With r2SCAN+U, we obtain for SrCo2P2O8 (space group P-1) a phonon free energy at 50 K of 84 meV/atom, a phonon free energy at 100 K of 82 meV/atom, a phonon free energy at 200 K of 72 meV/atom, a phonon free energy at 298 K of 56 meV/atom, a phonon free energy at 600 K of -27 meV/atom and a phonon free energy at 1000 K of -189 meV/atom.
With r²SCAN, we obtain for α-AlLi3F6 an effective e33 along the optimum direction of 0.21 C/m², a longitudinal d_max of 2.1 pC/N, a maximum shear piezoelectric response d_shear of 4.2 pC/N, a magnitude of the piezoelectric charge constant under hydrostatic pressure of 1.2 pC/N, a maximum g33 over all directions of 30.8 mV m/N and a maximum thickness-mode electromechanical coupling coefficient k_t² of 0.5 %.
Calculations on electrons in InTeSe3 (space group P21/m) with HSE06 + SOC yield a thermoelectric power at 600 K and a carrier density of 1e+18 cm⁻³ of 6 μV/K, a thermoelectric power at 600 K and a carrier density of 1e+19 cm⁻³ of 6 μV/K, a thermoelectric power at 600 K and a carrier density of 1e+20 cm⁻³ of 4 μV/K and a thermoelectric power at 600 K and a carrier density of 1e+21 cm⁻³ of -7 μV/K.
With PBEsol + SOC, we obtain for W3Ti (space group Immm) a Drude plasma frequency of 5.5 eV, an rms Fermi velocity √⟨v_F²⟩ of 0.48 ×10⁶ m/s, a D(EF) including both spins of 0.78 per eV per atom, an electron-phonon coupling parameter λep of 0.34, a transport e-ph coupling strength (λtr) of 0.34 and a phonon energy at 50% of the integrated transport EPC strength λtr of 21 meV.